Crystal	Space group	Case	Theory	Remark	Result	measured
TiS3 (titanium trisulfide)	P21/m	-	vdW-DF-cx	-	enthalpy of formation -1.10 eV atom⁻¹	-
(131) HfZr5N6 surface	C2/m	-	the study of adsorption in HSE06+D4 (starting from r2SCAN's structures)	-	energy change on oxygen adsorption using the HSE06 hybrid functional with Grimme's D4 dispersion -1.04 eV	-
In2SnO5	Cmcm	-	G0W0 with the Bethe-Salpeter equation (from r2SCAN)	-	lowest G₀W₀-BSE excitation energy at Q = 0 3.31 eV; theoretical excitonic binding energy entering the optical bandgap 0.24 eV	-
Au2TiAl	Fm-3m	-	r²SCAN	-	enthalpy of formation -0.46 eV atom⁻¹	-
YHf2N3	P-3m1	-	r²SCAN	-	elongation of the crystal's equilibrium form 1; flatness of the Wulff polyhedron 1.011; Wulff area ratio A_{hkl}/A_total for the dominant form 94 %; Wulff-shape surface energy Σγ_hkl A_hkl/ΣA_hkl 1.56 J m⁻²; E_f of a 5 nm nanoparticle -1.766 eV atom⁻¹; degree of sphericity of the equilibrium crystal habit 0.82	-
FeCo2Al4	I4/mmm	-	r²SCAN	-	shear modulus 102 GPa; elastic modulus 244 GPa	-
Ag2MgGeSe4	Pc	-	r²SCAN	-	r2SCAN-calculated ε_inf 6.82	-
CuGaSe2 (copper gallium diselenide)	P-4m2	-	r2SCAN+rVV10	-	compression modulus 74 GPa	CuGaSe2 (chalcopyrite, I-42d): bulk modulus 71 GPa
LaAsS	Pnma	-	r2SCAN+rVV10	-	shear modulus 50 GPa; elastic modulus 124 GPa	-
Mg4ScAl3Cr4S16	P2/m	-	HSE06	-	net magnetic moment μ 0.00 μB/atom	-
(01-1) Li3Ni5O10 surface	P1	-	r2SCAN+U	-	H2O adsorption energy at a metal or metalloid cation site -0.91 eV; NH3 adsorption energy at a metal or metalloid cation site -0.82 eV	-
Sr3AgSn3	C2/m	neutral Sn vacancy	r²SCAN	-	change in net magnetic moment per vacancy 0.00 μ_B	-
Ca3Cu2Al7	R-3m	(0001) surface	r²SCAN	-	r2SCAN E_ads(H2, molecular) -0.09 eV	-
(001) Ti7GeO16 surface	Pc	-	r²SCAN	-	surface formation energy 1.16 J m⁻²	-
Hf4ZnN2	R-3m	-	r²SCAN	-	theoretical VBM–CBM gap 0.00 eV	-
Sr2MgWO6	C2/m	-	r²SCAN	-	average volume per atom 12.4 Å³/atom	-
(101) CaPdSb surface	Pnma	-	RPBE	-	OH adsorption energy (RPBE) -1.00 eV; OOH adsorption energy (RPBE) 2.20 eV; RPBE adsorption energy difference (OH minus OOH) -3.196 eV	-
Cu8Ge	I4/mmm	-	r²SCAN	-	compression modulus 156 GPa	-
CsSnTeSe2	P-1	-	r2SCAN+rVV10	-	enthalpy of formation -0.76 eV atom⁻¹	-
In2TeO6 (indium tellurate)	P321	(01-11) surface plane	r²SCAN	may be polar	surface formation energy 1.27 J m⁻²	-
Ga3Ge	Fm-3m	-	r²SCAN	-	specific surface energy of the easiest face in its most favourable termination 0.31 J m⁻²; work function ϕ of the energetically favoured termination of the easiest-to-form crystal face 4.21 eV	-
(10-10) rhombohedral barium titanate surface	-	-	band alignment in G0W0 (on r2SCAN's bands)	-	quasiparticle ionisation energy (IE) from G_0W_0 6.97 eV; one-shot GW electron affinity at the most stable facet 2.89 eV	BaTiO3 (P4mm): electron affinity 3.82 eV
CaTiGeO5	C2/c	-	G₀W₀@r2SCAN (with r2SCAN's spin-orbit coupling added)	-	theoretical spin-orbit-corrected G0W0 minimum direct gap 5.06 eV; theoretical difference between the direct and fundamental band gaps (G0W0+SOC) 0.05 eV	-
Ti2VO6	P42/mnm	-	HSE06	-	maximum local magnetic moment 0.80 μ_B; magnetic polarization J 0.00 T; ferromagnetic stabilization energy relative to the lowest competing magnetic order -2 meV per magnetic atom	-